First-principles data

InSeTeTl (Ima2, #46), +1% (010) biaxial strain; PBEsol; electron effective mass m*: 0.41 m₀
AlB3N4 (Imm2, #44), under an applied pressure of 2 GPa; PBE+D3(BJ); electron effective mass m*: 0.55 m₀